formula, system, functional, remark, result
dissociation of adsorbed HBr into adsorbed Br and H on the Al-terminated γ-TiAl(110) surface, -, RPBE//rev-vdW-DF2, not checked against measurements, reaction energy for separately adsorbed reactants and products -1.53 eV
amorphous Ga2O3, "O atom (neighbours Ga at 1.83 Å (which has 3 O), Ga at 1.89 Å (3 O), Ga at 2.01 Å (6 O); 2.16 Å from the defect) at an O vacancy holding one H (charge 0; as H on metal; the missing O was bonded to 3 Ga; nearest metals Ga at 1.4 Å, Ga at 1.8 Å, Ga at 2.6 Å, Ga at 3.4 Å and Ga at 3.5 Å)", r2SCAN, not checked against measurements; a learned potential made the glass; this form is never the stable one in HSE06, one-third of the trace of the ¹⁷O hyperfine tensor -43.7 MHz; smallest-magnitude principal value of the ¹⁷O hyperfine tensor -30.0 MHz; ¹⁷O hyperfine tensor eigenvalue of second-largest magnitude -30.3 MHz; ¹⁷O hyperfine principal value (largest in magnitude) -71.0 MHz